Computed values

Calculations on a sheet of ScSbTe3 (bilayer, 180° twist, Te on top of Sb) with DFT-LDA yield a binding energy per unit area between the two layers of 0.297 J m-2.

Calculations on a sheet of PtSe2 (180°-twisted bilayer with Se directly above non-interfacial Se) with PET-OMat-S+D3(BJ) (machine-learned potential) yield a binding energy per unit area between the two layers of 0.541 J m-2.

With PBE+D3(BJ), we obtain for a sheet of PbI2 (two layers, turned 180°, I over I) a binding energy per unit area between the two layers of 0.118 J m-2.

With MACE-MPA-0+D3(BJ) (machine-learned potential), we obtain for a sheet of CdI2 (two layers, parallel, I over a deeper I) a binding energy per unit area between the two layers of 0.207 J m-2.

With PBE+D3(BJ), we obtain for a sheet of MoSe2 (2L, θ = 180°, Se-over-hollow registry) a binding energy per unit area between the two layers of 0.492 J m-2.

With DFT-LDA, we obtain for a sheet of GeSSe (bilayer, 0° twist, S atop Se) a binding energy per unit area between the two layers of 0.090 J m-2.

With PBE+D4, we obtain for a sheet of Bi2SSe2 (bilayer, 180° twist, Se on top of Bi) a binding energy per unit area between the two layers of 0.355 J m-2.

Calculations on a sheet of Bi2Te3 (untwisted bilayer, Te over a subsurface Te site of the other layer) with PET-OMat-S+D3(BJ) (machine-learned potential) yield a binding energy per unit area between the two layers of 0.385 J m-2.

Calculations on a sheet of SnSSe (bilayer, 0° twist, Se atop Sn) with PBEsol+D3 yield a binding energy per unit area between the two layers of 0.303 J m-2.

With PET-OMat-S+D3(BJ) (machine-learned potential), we obtain for a sheet of GaTe (two layers, parallel, Te over Ga) a binding energy per unit area between the two layers of 0.295 J m-2.

With PBE+D3(BJ), we obtain for a sheet of WSeTe (2L, θ = 180°, Se-over-hollow registry) a binding energy per unit area between the two layers of 0.520 J m-2.

With rev-vdW-DF2, we obtain for a sheet of CdBr2 (bilayer, 0° twist, Br atop Br) a binding energy per unit area between the two layers of 0.121 J m-2.

With PET-MAD-S 1.6+D3(BJ) (machine-learned potential), we obtain for a sheet of CuI (bilayer, 0° twist, I atop Cu) a binding energy per unit area between the two layers of 0.294 J m-2.

With PBE+D3(BJ), we obtain for a sheet of PtS2 (untwisted bilayer, S over a subsurface S site of the other layer) a binding energy per unit area between the two layers of 0.516 J m-2.

With PBE+D3(BJ), we obtain for a sheet of InS (untwisted bilayer, S facing a hollow of the other layer) a binding energy per unit area between the two layers of 0.289 J m-2.

Calculations on a sheet of InGaTe2 (2L, θ = 180°, Te-over-hollow registry) with PBE+D3(BJ) yield a binding energy per unit area between the two layers of 0.314 J m-2.